| formula | space group | method | remark | E_f [eV/atom] |
|---|---|---|---|---|
| TaRu5 | Cmmm | rev-vdW-DF2 | - | -0.08 |
| CrCu₅ | P4/mmm | DFT (r2SCAN) | not the ground state; doubtful | 0.17 |
| Hf₂SnS₃Te₃ | P3m1 | DFT (r2SCAN) | doubtful: it includes the strain energy of another functional's geometry | -0.98 |
| Sr₂CdAu | Amm2 | PET-OMat-S (machine-learned potential) | - | -0.54 |
| RhPtAl₂ | Pmmm | DFT-PBEsol | - | -1.01 |
| RbK2ScBr6 | R3 | vdW-DF2 | - | -2.06 |
| BeMgCd2Se4 | P-42m | DFT (r2SCAN) | - | -0.94 |
| NbNiCo₄ | F-43m | r2SCAN+rVV10 | - | -0.03 |
| LaTiNiAs₂ | I-4m2 | SCAN | doubtful: it includes the strain energy of another functional's geometry | -1.02 |
| Sn₂Se | P6₃/mmc | DFT-PBEsol | - | -0.16 |
| Na₃AlP₂ | Ibam | PET-OMAD-S+D3(BJ) (machine-learned potential) | - | -0.51 |
| NbAl | Pnma | DFT-PBEsol | - | -0.25 |
| TiIr₂Au | P4/mmm | hybrid DFT (HSE06) | doubtful: it includes the strain energy of another functional's geometry | -0.51 |
| CoCuCrS4 | P222 | BEEF-vdW | - | -0.47 |
| Sr3Ga2SnGe | Imm2 | hybrid DFT (HSE06) | - | -0.63 |
| TaSe₂H | R3m | r2SCAN+D3(BJ) | - | -0.85 |
| BaCuSn₂Ge | I4mm | DFT (r2SCAN) | - | -0.39 |
| Ge3Si5 | R3m | DFT (r2SCAN) | - | 0.01 |
| Na₂In₃BrCl₄ | C2/m | mBEEF | doubtful: it includes the strain energy of another functional's geometry | -1.31 |
| Cs₂Na₂HfSe₃S | P1 | PET-OMAD-S (machine-learned potential) | - | -1.27 |
| MgNbPt₂ | P4/mmm | DFT (r2SCAN) | - | -0.81 |
| Ir₂InPb | P4/mmm | vdW-DF-cx | - | 0.31 |
| CaAg₂InS₄ | I-42m | hybrid DFT (HSE06) | - | -0.78 |
| YPdMgGe₂ | I-4m2 | DFT-PBEsol | - | -0.76 |